First-principles data

| crystal | space group | system | functional | energy relative to the unstrained cell [meV/atom] | mean in-plane stress, positive in tension [GPa] |
|---|---|---|---|---|---|
| Na3LiSr2O4 | Cm | biaxially strained by -1% in the (100) plane | PBEsol | 1.204 | -1.351 |